{"compound": "Ca2 O6 Pb1 Sn1", "system": "film, in (010) orientation,, film thickness ~12 Å, plane indexed on the ordered lattice, S replacing the outermost O atoms", "method": "GGA-PBEsol", "conduction band minimum below the vacuum level [eV]": 5.61}
{"compound": "Ag1 As1 O3(10-11)", "space_group": "R-3", "system": "12.4 Å thin film", "method": "HSE06", "conduction band minimum below the vacuum level [eV]": 4.99}
{"compound": "N4 Zr3(11-20)", "space_group": "R-3m", "system": "6.8 Å thin film", "method": "HISS", "conduction band minimum below the vacuum level [eV]": 1.89}
{"compound": "Bi1 Ge1 Sc1 Te4", "space_group": "R3m", "system": "2D sheet, layer number N = 1", "method": "HSE06", "remark": "doubtful", "conduction band minimum below the vacuum level [eV]": 4.90}
{"compound": "Mg1 Se2 Sr1(11-20)", "space_group": "R-3m", "system": "10.3 Å thin film", "method": "PBEsol+D3", "conduction band minimum below the vacuum level [eV]": 2.51}
{"compound": "Hg2Zn2S3Te", "space_group": "P3m1", "system": "(11-20) surface, 4.0 Å film", "method": "GGA-PBEsol", "conduction band minimum below the vacuum level [eV]": 3.65}
{"compound": "Ga3AlSeTe5", "space_group": "Cm", "system": "(010) surface, 8.3 Å film", "method": "HSE06", "conduction band minimum below the vacuum level [eV]": 3.76}
{"compound": "Bi1 Lu1 O4(001)", "space_group": "P2/c", "system": "10.8 Å thin film", "method": "r²SCAN+SOC", "conduction band minimum below the vacuum level [eV]": 6.31}
{"compound": "Ag1 Cl1(11-20)", "space_group": "R3m", "system": "8.4 Å thin film", "method": "HSE12", "conduction band minimum below the vacuum level [eV]": 4.31, "experiment": "Ag1 Cl1 (Fm-3m): electron affinity = 3 eV"}
{"compound": "Cs2BaCd2O4", "space_group": "C2/m", "system": "(010) surface, 7.9 Å film", "method": "rVV10", "conduction band minimum below the vacuum level [eV]": 2.21}
{"compound": "As2 O3", "system": "2D sheet", "method": "BLYP", "conduction band minimum below the vacuum level [eV]": 1.98}
{"compound": "ordered Cd0.75Hg0.25S(010)", "space_group": "Pmn2_1", "system": "14.3 Å thin film", "method": "r²SCAN", "conduction band minimum below the vacuum level [eV]": 4.71}